DFT results

[r2SCAN on HSE06 geometries] c-In₂O₃, Sn–N defect pair (Sn_In–N_O), charge +1, spin 1/2, on the In site with 6 O at a mean 2.18 Å, about C1 symmetry, nucleus: In with 5 O at 2.09 to 2.24 Å and 1 N at 2.51 Å, 2.51 Å from the atom with the most spin (remark: the isotropic part lacks core polarization): isotropic ¹¹⁵In hyperfine coupling a = -242 MHz, axial ¹¹⁵In hyperfine coupling b (A∥ = a + 2b) = 11.1 MHz
[r2SCAN+rVV10] clean AlN(000-1)-2×2 with Al adatoms, reaction HCl(g) → Cl* + H* (dissociative adsorption; Cl goes to the Al adatom and H to the N rest atom) at an adatom and the nearest rest atom (bare Al and bare N), 1.00 nm² cell: zero-point correction to the reaction energy (from the separated reactants to the product) = 0.16 eV
[rev-vdW-DF2] SiO₂(101) (α-cristobalite, 4.9 single silanols/nm²), band of the O-H stretch of OH bonded to In (one mode per cell) at the reacting site after the step In-O-H* + HfCl4 → In-O-HfCl3* + HCl (earlier: InMe3 binds at O-H and loses Me as CH4, then H2O replaces the grafted group's Me with OH, releasing CH4 (twice)), A_cell = 1.6 nm² (remark: not checked against measurements; the product may have lower forms): infrared intensity (per cell, field normal to the surface) = 15 km/mol
[PW6B95-D3(BJ)//ωB97X-D3(BJ)] gas-phase ligand-exchange reaction Ga(C₂H₅)F₂ + Zn(C₂H₅)₂ → Ga(C₂H₅)₂F + Zn(C₂H₅)F (remark: not checked against measurements): reaction enthalpy at 298 K = -12.6 kJ/mol